Calculated properties

With OFR2, we obtain for monoclinic MgCd2HgS4 [Pm] a volume per atom of 24.4 Å³/atom.

With hybrid DFT (HSE06), we obtain for monoclinic SnPb3S2Se2 [Cm] (remark: doubtful: it includes the strain energy of another functional's geometry) a mixing enthalpy with respect to C2/m Pb2SSe and C2/m Sn2SSe of 2.726 meV/atom.

With DFT (r2SCAN), we obtain for PbZn3Se3Te [Pmm2] (remark: without LO-TO splitting) a highest optical phonon frequency at Γ of 212 cm⁻¹.

Calculations on orthorhombic In4As3Sb [Pmm2] with DFT-PBEsol yield a calculated band gap E_g of 0.00 eV.

Calculations on monoclinic Au2Ga2SSe3 [C2] with DFT-PBEsol yield a calculated band gap E_g of 0.41 eV.

With DFT (LDA), we obtain for trigonal ZrNiZnAl [P-3m1] a calculated band gap E_g of 0.00 eV.

With DFT (r2SCAN), we obtain for Rb2BiSbO4 [C2] (+1.5% uniaxial strain along [100]) a volume per atom of 21.2 Å³/atom.

With DFT (r2SCAN), we obtain for MoRh [Cmmm] (on the lattice of VRh) a calculated band gap E_g of 0.00 eV. In the lab, unstrained MoRh (phase not stated) shows a band gap of 0 eV (a metal, no gap).

With hybrid DFT (HSE06), we obtain for trigonal MgScTi [P3m1] (cell parameters taken from MgScZr) (remark: without LO-TO splitting) a highest optical phonon frequency at Γ of 235 cm⁻¹.

With HSE03, we obtain for Al2Ga2PAsSb2 [Amm2] a calculated band gap E_g of 0.75 eV.

Calculations on rhombohedral RbKBaSrBr6 [R3] with DFT (LDA) (remark: doubtful: it relaxed to a cell whose proportions differ from the given one's by over 8%) yield a calculated band gap E_g of 4.29 eV.

With DFT-PBEsol, we obtain for rhombohedral Ga2AlB2Sb5 [R3m] a volume per atom of 24.2 Å³/atom.

With BEEF-vdW, we obtain for Pt4Pd6LiAg [I4/mmm] a volume per atom of 15.8 Å³/atom.

Calculations on orthorhombic TaMoIrPt [Pmmm] with MACE-MPA-0 (machine-learned potential) yield a Voigt–Reuss–Hill shear modulus of 142.3 GPa, a VRH-averaged elastic modulus E of 367.5 GPa, a Hill-averaged Poisson ratio of 0.291, a polycrystalline P-wave velocity of 5.233 km s⁻¹, a transverse sound velocity v_t of the polycrystalline aggregate of 2.843 km s⁻¹ and a Debye temperature from elastic wave velocities of 377.5 K.

Calculations on trigonal LiZnBiF6 [P3] with DFT-PBEsol yield a direction-averaged hole mass m_h (harmonic mean) of 2.010 m_e, a Voigt–Reuss–Hill shear modulus of 27.38 GPa, a VRH-averaged elastic modulus E of 71.24 GPa, an elastic constant C11 of 84.27 GPa and an elastic constant C12 of 35.91 GPa.

Calculations on InCu2Sn4 [R-3m] with mBEEF yield a D(E) averaged from about 0.2 eV below to about 0.2 eV above E_F of 0.374 states/eV per atom.

Calculations on SrNiCu2 [R3m] with PET-OMat-S (machine-learned potential) yield a frequency of the lowest Γ-point optical mode (negative values denote imaginary frequencies) of 66.77 cm⁻¹.

With SevenNet-0 (machine-learned potential), we obtain for monoclinic InAl3P2Sb2 [Cm] (+2% (001) biaxial strain) a frequency of the lowest Γ-point optical mode (negative values denote imaginary frequencies) of 60.25 cm⁻¹.

Calculations on tetragonal WGe2 [I4/mmm] (+1% (001) biaxial strain) with SevenNet-l3i5 (machine-learned potential) (remark: without LO-TO splitting) yield a highest optical phonon frequency at Γ of 259 cm⁻¹.

With DFT (r2SCAN), we obtain for tetragonal WO3 [P4/ncc] (uniaxial [110] strain of -3%) a calculated band gap E_g of 1.69 eV. Experimentally, unstrained WO3 (P21/c) has a band gap of 2.7 eV.

With DFT-PBEsol, we obtain for monoclinic Zn4SSeTe2 [Cm] (+3% strain along [010], no Poisson relaxation) an elastic strain energy of 6.389 meV/atom and a uniaxial stress (tension positive) of 2.737 GPa.

With r2SCAN+SOC, we obtain for AgHg2GaS4 [I-42m] (-1% biaxial strain in the (001) plane) a calculated E_g^dir of 0.538 eV.

Calculations on orthorhombic Ca3Ag2Al [Cmmm] with BEEF-vdW yield a formation energy from the elements of -0.28 eV per atom.

With rSCAN, we obtain for cubic Hf3Sb [Pm-3m] a volume per atom of 21.2 Å³/atom.

With hybrid DFT (HSE06), we obtain for tetragonal LaW2Si2C [P4/mmm] (remark: without LO-TO splitting) a highest optical phonon frequency at Γ of 609 cm⁻¹.

With CAM-B3LYP, we obtain for half-Heusler VCoGe a volume per atom of 13.4 Å³/atom.

Calculations on tetragonal Hf2TaRu [P4/mmm] with rSCAN yield a volume per atom of 18.3 Å³/atom.

Calculations on trigonal HgZn3SeTe3 [P3m1] with PET-OMat-S (machine-learned potential) yield an elastic constant C44 of 16.18 GPa, a Hill-averaged Poisson ratio of 0.310, a polycrystalline P-wave velocity of 3.296 km s⁻¹, a transverse sound velocity v_t of the polycrystalline aggregate of 1.730 km s⁻¹ and a Debye temperature from elastic wave velocities of 185.8 K.

With MACE-MPA-0 (machine-learned potential), we obtain for Mn3ZnC [Pm-3m] (-1.2% biaxial strain in the (110) plane) a frequency of the lowest Γ-point optical mode (negative values denote imaginary frequencies) of 134.4 cm⁻¹.

With PBE0, we obtain for rhombohedral TlLaTe2 [R3m] (cell parameters taken from KLaTe2) a calculated E_g^dir of 3.177 eV.

With DFT (LDA), we obtain for WSi5C6 [C222] a calculated band gap E_g of 0.00 eV.

Calculations on trigonal ScInGaN3 [P3m1] with PET-MAD-S 1.6 (machine-learned potential) yield a compression modulus of 216 GPa.